Q: What does DFT (PBEsol) give for CaGeTe2 (P4/mmm)?
A: The energy relative to the R-3m order is -12.57 meV/atom.

Q: What does r2SCAN meta-GGA give for BiLuO4 (P21/c) (uniaxial strain ∥ [001]: +1%)?
A: The volume is 13.2 Å³ per atom.

Task: estimate the MACE-MPA-0+D3(BJ) (machine-learned potential) result for ZnCd2Mg3Se6 (P3m1).
Answer: shear modulus (Hill average) 15.12 GPa, Young's modulus (Hill average) 41.10 GPa, elastic constant C11 70.15 GPa, elastic constant C12 41.37 GPa, elastic constant C13 33.01 GPa and elastic constant C33 83.55 GPa

Q: What does r2SCAN meta-GGA give for PdPtGe (P63mc)?
A: The calculated band gap is 0.00 eV.

Task: estimate the r2SCAN meta-GGA result for Ga2ZnCuRh4 (P4/mmm) (P4/mmm configuration, 33% heteroatomic pairs).
Answer: volume 13.3 Å³ per atom

Q: What does rVV10 give for C4Br6 (C2/m)?
A: The volume is 29.4 Å³ per atom.

Q: What does DFT (PBEsol) give for Hf2Ti2In (Pmmm) (+1% biaxial strain in the (001) plane)?
A: The density of states within about 0.2 eV of the Fermi level is 1.105 states/eV per atom and the mean in-plane stress, positive in tension is 1.500 GPa.

Task: estimate the r2SCAN meta-GGA result for ScGe3O6H3 (R3m).
Answer: volume 14.1 Å³ per atom

Task: estimate the r2SCAN meta-GGA result for Nb6Cr2Sn (Imm2) (+3% biaxial strain in the (001) plane, other dimensions held).
Answer: mean distance to the nearest neighbour 2.729 Å, shortest distance from Nb to its first shell of neighbours 2.623 Å and longest distance from Nb to its first shell of neighbours 3.453 Å

Task: estimate the r2SCAN meta-GGA result for Bi5Ir2O12 (C2/m) (remark: doubtful: it includes the strain energy of another functional's geometry).
Answer: energy of formation -1.11 eV per atom

Task: estimate the DFT (PBEsol) result for Sr2Pd3AgBi4 (P-4m2).
Answer: energy of formation -0.54 eV per atom

Q: What does HSE06 hybrid DFT give for ordered LiAuSe0.5S0.5 (C2/m) (-0.5% isotropic strain within the (010) plane)?
A: The density is 6.028 g/cm³, the mean distance to the nearest neighbour is 2.403 Å, the shortest distance from Li to its first shell of neighbours is 2.445 Å and the strain normal to the (010) plane is 0.498 %.

Q: What does HSE06 hybrid DFT give for Ag3Cd (Pm-3m)?
A: The volume is 18.4 Å³ per atom.

Task: estimate the rev-vdW-DF2 result for ordered Hf0.75Ti0.25SSe (P-3m1) (+1.5% (0001) biaxial strain, out-of-plane dimension fixed).
Answer: calculated band gap 0.00 eV

Q: What does DFT (PBEsol) give for ordered Ga0.4Al0.6As0.2Sb0.8 (Cm)?
A: The volume is 27.7 Å³ per atom.

Task: estimate the r2SCAN meta-GGA result for ordered Hf0.4Zr0.4Ti0.2Se2 (R3m).
Answer: volume 21.8 Å³ per atom

Q: What does r2SCAN meta-GGA give for Ti2CSn (Ama2)?
A: The density is 5.007 g/cm³, the mean distance to the nearest neighbour is 2.030 Å, the lattice constant a is 3.189 Å, the lattice constant b is 9.269 Å, the lattice constant c is 10.16 Å and the mean distance from the Ti site to its first shell of neighbours is 1.971 Å.
When Ti2CSn (P63/mmc) is measured, the density is 6.4 g/cm³ (theoretical density from lattice parameters).

Task: estimate the BLYP result for Ga4InP2N2Sb (Cm) (under 2.5 GPa).
Answer: density of states within about 0.2 eV of the Fermi level 0.112 states/eV per atom

Task: estimate the r2SCAN meta-GGA result for Ba2PtCuSb2 (P-6m2) (-1.5% biaxial strain in the (0001) plane).
Answer: lattice constant a 4.501 Å, lattice constant c 9.935 Å, density 7.400 g/cm³, mean distance to the nearest neighbour 2.924 Å, shortest distance from Cu to its first shell of neighbours 2.599 Å and longest distance from Cu to its first shell of neighbours 2.599 Å

Task: estimate the DFT (PBEsol) result for NdKO2 (R-3m).
Answer: calculated band gap 0.00 eV

Task: estimate the HSE06 hybrid DFT result for cubic Ba2BiTaO6 (Fm-3m).
Answer: lattice constant a 8.592 Å, density 7.965 g/cm³ and mean distance to the nearest neighbour 2.228 Å

Task: estimate the TM result for Rh3Ni (R-3m) (on the lattice of Co3Ni).
Answer: calculated band gap 0.00 eV

Q: What does MS1 give for Y2PbSi (Amm2)?
A: The density of states within about 0.2 eV of the Fermi level is 0.502 states/eV per atom and the mean Fermi velocity is 4.745 10⁵ m/s.

Task: estimate the DFT (PBEsol) result for antifluorite Li2Se (Fm-3m).
Answer: bulk modulus 35 GPa